First-principles data

* antiferrodistortive STO, substitutional Ru impurity at the Ti site (Ru_Ti), charge -1, spin 1/2, about C4h symmetry, nucleus: Ru with 6 O at 1.99 to 2.03 Å, part of the defect and with the most spin: HSE06 (remark: transition-metal guests' couplings missed their lab check; some of the distortion may be the host's own; the orbital term is left out, and may be large) A_iso(¹⁰¹Ru) 79.9 MHz, axial component b of the ¹⁰¹Ru hyperfine tensor (A∥ = A_iso + 2b) 35.9 MHz
* wurtzite GaN in P63mc, Ru on Ga's site, charge +2, spin 1/2, about Cs symmetry, nucleus: Ru with 4 N at 1.88 to 1.93 Å, part of the defect and with the most spin: r2SCAN on HSE06 geometries (remark: transition-metal guests' couplings missed their lab check; the orbital term is left out, and may be large) A_iso(¹⁰¹Ru) 47.8 MHz, axial component b of the ¹⁰¹Ru hyperfine tensor (A∥ = A_iso + 2b) -25.9 MHz
* 4H-silicon carbide, substitutional Ru impurity at the Si site (Ru_Si), 4H polytype, charge -1, spin 1/2, on the hexagonal site of Si, about Cs symmetry, nucleus: Ru with 4 C at 2.00 to 2.07 Å, part of the defect and with the most spin: DD-PBE0 on HSE06 geometries (remark: transition-metal guests' couplings missed their lab check; the orbital term is left out, and may be large) A_iso(¹⁰¹Ru) 20.4 MHz, axial component b of the ¹⁰¹Ru hyperfine tensor (A∥ = A_iso + 2b) -28.2 MHz